InGaZnO4 (amorphous, low density, 5.24 g/cm³), O atom (neighbours Ga at 1.81 Å (which has 4 O), Zn at 1.93 Å (4 O), In at 2.04 Å (5 O)), pristine, quenched model 5 | DFT-r2SCAN (remark: not checked against measurements; a learned potential made the glass) | initial-state oxygen 1s core-electron binding energy minus its mean value in the film without defects: -0.74 eV